Computed values

When Au solute in Mo2C in Pbcn, orthorhombic (rich limits from the elemental reference phases or the onset of spontaneous vacancy formation, neglecting secondary compound phases) is calculated with PBEsol on r2SCAN geometries (remark: the same calculation in r2SCAN missed its lab check), the equilibrium E_a for Mo-vacancy-assisted diffusion from the ground-state site, Mo-rich is 5.40 eV and the equilibrium activation energy for diffusion by the Mo vacancy mechanism, relative to its most stable site (C-rich limit) is 5.10 eV.
We ran PBEsol on r2SCAN geometries on dissolved Sn in MoP in P-6m2 (rich limits set by the pure elements or spontaneous vacancies, ignoring other compounds) (remark: the same calculation in r2SCAN missed its lab check; this route is in doubt) and found that its equilibrium E_a for Mo-vacancy-assisted diffusion from the ground-state site, Mo-rich is 9.08 eV and its equilibrium activation energy for diffusion by the Mo vacancy mechanism, relative to its most stable site (P-rich limit) is 4.51 eV.